First-principles data

V2N [P-31m, No. 162], vacancy-assisted Ag migration, occupying the V lattice site, associated with a missing V atom / PBEsol on r²SCAN geometries (remark: not checked against measurements; activation energies built on it missed their lab check) / migration barrier (in all three dimensions) 2.83 eV / top of the highest hop in which the guest moves (above the lowest guest-vacancy pair) 1.45 eV
undercoordinated In with one dangling bond, two bonds to P and one to O near the interface of Al2O3-capped, In-terminated InP(001), 0.4 Å into the InP from interface 2, the lower cation-terminated (001) face of InP against Al2O3, total charge 0, reaction: In-H + H′2 → In-H′ + HH′ / r²SCAN+rVV10 (remark: one path at one site in one model; the products have a lower arrangement; not checked against measurements) / energy of the final state relative to the neutral passivated site alone and H2 in the gas 0.20 eV
Si2H6* dissociation to SiH3SiH2* + H* on the (112) face of Si-terminated tetragonal WSi2 carrying 4.0 N(CH3)2 per nm², supercell area of 1.24 nm² / r²SCAN+rVV10//rev-vdW-DF2 (remark: not checked against measurements) / reaction energy (each species adsorbed separately) -0.80 eV
2H-MoS2 [P63/mmc, No. 194], C–Se complex (C_S–Se_S), 2H polytype, at the measured lattice, charge 0, C3v symmetry, local vibrational mode: the highest of 3, 2-fold degenerate / r2SCAN / harmonic wavenumber 628 cm-1 / harmonic wavenumber (from the fewer displacements used to compare functionals) 631 cm-1 / harmonic wavenumber (¹³C in place of ¹²C at the defect's C) 605 cm-1
amorphous indium gallium zinc oxide with an atomic ratio of In:Ga:Zn = 1:4:1, O atom (bonded to 1 In, 1 Ga and 1 Zn; 2.68 Å from the defect) at interstitial H (charge -1; as a hydroxyl; nearest metals Ga at 2.4 Å, Ga at 2.7 Å, In at 2.8 Å, In at 3.0 Å and Ga at 3.1 Å) / LAK on r²SCAN geometries (remark: such values missed their lab check; a learned potential made the glass; metals trap two of the electrons, and in HSE06 such forms are almost never as stable as charge +1; the sign means little, as η is near 1) / quadrupole coupling C_Q of ¹⁷O -4.34 MHz
β-Si3N4 [P63/m, No. 176], Hf–Mg complex (Hf_Si–Mg_Si), charge -1, spin 1/2, about Cs symmetry, nucleus: Mg with 4 N at 1.90 to 2.01 Å, part of the defect, 2.01 Å from the atom with the most spin / HSE06 (remark: the isotropic part lacks core polarization) / principal ²⁵Mg hyperfine value (smallest in size) 2.24 MHz / principal ²⁵Mg hyperfine value (middle in size) 2.82 MHz / principal ²⁵Mg hyperfine value (largest in size) 2.85 MHz
Rh [Fm-3m, No. 225], iodine atoms randomly occupying rhodium lattice sites, 2.9 for every 100 atomic sites of the perfect crystal / PBEsol / density of states at the Fermi level 1.3 states/(eV atom)
α-cristobalite SiO2(101) with 4.9 single silanols per nm², band of the rock of CH3 bonded to N (the 3rd highest in wavenumber of 4 such; 2 modes per cell) at the reacting site after the step Hf-O-H* + SiH(NMe2)3 → Hf-O-SiH(NMe2)2* + HNMe2 (earlier: HfCl4 binds at O-H and loses Cl as HCl, then H2O replaces the grafted group's Cl with OH, releasing HCl (three times)), 1.6 nm² cell / PBEsol (remark: not checked against measurements; the product may have lower forms; rough, from few k-points) / infrared intensity (per cell, summed over both in-plane directions) 4.7 km/mol
fluorinated anatase TiO2(101) at 10.3 F/nm², reaction Ti* + 4 F* + 4 Ga(NMe2)3(g) → Ti vacancy + Ti(NMe2)4(g) + 4 GaF(NMe2)2(g) at a top Ti atom (originally bonded to 4 O and 2 F), 1.16 nm² supercell / r²SCAN+rVV10 (remark: this method missed its lab check on which materials etch) / overall reaction energy per atom removed 4.82 eV
amorphous indium gallium zinc oxide with an atomic ratio of In:Ga:Zn = 10:1:1, In atom (bonded to 6 O at 2.06 to 2.46 Å), pristine structure from quench run 7 / r2SCAN (remark: such values missed their lab check, which had only other elements; a learned potential made the glass) / quadrupole coupling C_Q of ¹¹⁵In -295 MHz / field-gradient asymmetry η 0.39
Ga_As near the Al2O3/In0.5Ga0.5As(110) interface, 9.1 Å deep in In0.5Ga0.5As, measured from interface 2 (lower (110) face of In0.5Ga0.5As against Al2O3), 2 Ga + 2 In neighbours / HSE06 (remark: one site in one model; one charge is only metastable; this method missed its lab check) / transition level above valence band of amorphous Al2O3 (+1/0) 3.29 eV / transition level below conduction band of amorphous Al2O3 (+1/0) 2.15 eV
NbAs [I41md, No. 109], freestanding 2.95-nm-thick (001)-oriented thin film, 20 atomic planes, different top and bottom terminations (top: Nb), ordered array of 8.3 H adatoms per nm² on the upper surface / PBEsol on rescaled r²SCAN geometries (remark: this method missed its lab check on elements' work functions) / work function (mean of the top and bottom faces) 5.16 eV
NiSi [Pnma, No. 62], palladium atoms randomly occupying nickel lattice sites, Ni-site fraction 24%, overall site fraction 12.0/100 / PBEsol / root-mean-square displacement of the atoms from their lattice sites 0.08 Å / largest principal strain against the perfect crystal at equal volume (in any cell, uncertain by up to 2 points) 1.7 %
initially bare Cu(110), then modified (added Cl: 8.4 per nm²), recoil ejection of CuCl from the surface, kick along the outward normal to the group CuCl as a whole with ligands that it shared with its neighbours, which has 7 Cu-Cu, 1 Cu-Cl and 2 Cl-Cu bonds to the surface and whose Cu lies 1.82 Å below the highest atom, 0.72 nm² cell at 0 K / RPBE on r²SCAN geometries (remark: the same calculation in r2SCAN missed its lab check on differences between elements' cohesive energies) / frozen-atom removal energy (to take neutral CuCl far away with every atom frozen) 2.29 eV
4H-SiC [P63mc, No. 186], Be at the Si position (Be_Si), 4H polytype, charge -2, on the Si site with 4 C at 1.89 to 1.90 Å, atom: Si with 4 C at 1.83 to 1.91 Å, 3.0 Å from the defect / r2SCAN / Bader charge of Si (ground state) 2.73 e / change in the Bader charge of Si (from the perfect crystal) 0.00 e
gaseous CH3F, name: fluoromethane / binary-encounter-Bethe (BEB) theory on G0W0 levels//ωB97X-D3(BJ) (remark: not checked against measurements) / electron-impact ionization rate coefficient (Maxwellian electrons, kT = 2 eV) 1.9e-17 m³/s / electron-impact ionization rate coefficient (Maxwellian electrons, kT = 3 eV) 2.7e-16 m³/s / electron-impact ionization rate coefficient (Maxwellian electrons, kT = 5 eV) 2.7e-15 m³/s / electron-impact ionization rate coefficient (Maxwellian electrons, kT = 10 eV) 2e-14 m³/s
O-vacancy defect near the interface of an amorphous La2O3 film on amorphous HfO2, at a depth of 2.2 Å in amorphous HfO2 from interface 2, 4-fold coordinated by Hf / HSE06 (remark: one site in one model; the defect moves or rebonds away from this site; not converged with the cell's size; a lower structure may be missing; this method missed its lab check) / transition level above valence band of amorphous La2O3 (+2/0) 3.59 eV / transition level below conduction band of amorphous La2O3 (+2/0) 1.14 eV / transition level above valence band of amorphous HfO2 (+2/0) 4.33 eV / transition level below conduction band of amorphous HfO2 (+2/0) 1.22 eV
zinc-blende GaAs [F-43m], S on As's site next to a vacancy of As, net spin 1 μB at charge +1 and 0 μB at charge 0 / r2SCAN (remark: one charge is never the lowest (negative U); this method missed its lab check) / transition level above valence band (+1/0) 0.18 eV / transition level below conduction band (+1/0) 0.78 eV
silicon (111) surface, initially bare with a (2×2) adatom and rest-atom structure, with 2.6 × 10¹⁴ F atoms/cm² adsorbed, 1.53 nm² supercell / HSE06//r²SCAN+rVV10 (remark: a rebuilt layer, which a real surface needn't reach; r2SCAN+rVV10 missed its lab check on level shifts) / highest occupied level of the slab's upper half (relative to vacuum) -5.34 eV / lowest unoccupied level of the slab's upper half (relative to vacuum) -4.43 eV
amorphous In-Ga oxide (In:Ga = 1:5), O atom (bonded to 3 Ga; 2.75 Å from the defect) at interstitial H (charge -1; as a hydroxyl; nearest metals Ga at 2.3 Å, Ga at 2.5 Å, Ga at 2.6 Å, Ga at 2.7 Å and Ga at 2.9 Å) / r2SCAN (remark: not checked against measurements; a learned potential made the glass; metals trap two of the electrons, and in HSE06 such forms are almost never as stable as charge +1; includes a lasting rearrangement of the glass; without the cell's charged background, about 0.2 eV higher per unit of positive charge; with the core hole its sign may differ) / initial-state O 1s binding-energy shift (relative to its element's mean in the defect-free film) -0.35 eV / initial-state O 1s binding-energy shift (relative to the same atom without the defect) -0.38 eV
heavily doped SiGe (F-43m) with 3.12% substitution of Ge by Zn ([Zn] = 7.3×10²⁰ cm⁻³), chemically ordered alloy, periodic neutral impurities, r2SCAN lattice of the undoped host, spin-orbit coupling neglected / HSE06 on r²SCAN geometries (remark: not checked against measurements) / dopant scattering potential for holes (rms matrix element times cell volume, between states 0.57 Å⁻¹ apart and 0.34 eV from the band edge) 160 eV Å³
adsorbate-free (100) surface of Si0.5Ge0.5 with p(2×2)-ordered tilted dimers, surface Ge atom (bonded to 2 Ge and Si, and to O and Ru of the adsorbate; 2.7 Å below the adsorbate-free surface's top heavy atom) beside reacted RuO4 (split into ORu (on Ge and Si), 2 × O (on Ge and Si) and O (on Si)), θ = 0.82 nm⁻² / r²SCAN+rVV10 (remark: one random arrangement of the alloy; other products may be lower) / shortest bond length Ge-Ge 2.48 Å / longest bond length Ge-Ge 2.66 Å / bond length Ge-Si 2.66 Å / bond length Ge-O (to the adsorbate) 1.85 Å / bond length Ge-Ru (to the adsorbate) 2.51 Å
interstitial H in amorphous In2O3 (in cells of 150 atoms), structure 6, 150 atoms per cell, E_F = E_C, μ = ½E(H2) / r2SCAN (remark: a learned potential made the glass; not checked against measurements) / formation energy at the most stable site (charge +1) -1.86 eV / formation energy at the most stable site (charge -1, counting only the hydride at -1) 1.09 eV
sapphire (Al2O3), Ca–Zr complex (Ca_Al–Zr_Al), charge +1, spin 1/2, about C1 symmetry, nucleus: O with 4 Al at 1.87 to 2.19 Å and 1 O at 2.12 Å, with the most spin / PBEsol on HSE06 geometries / isotropic ¹⁷O hyperfine coupling a -35.4 MHz / axial ¹⁷O hyperfine coupling b (A∥ = a + 2b) -64.1 MHz / quadrupole coupling eQVzz/h of ¹⁷O -6.03 MHz / net spin on the atom (in its Voronoi cell) 0.397 electrons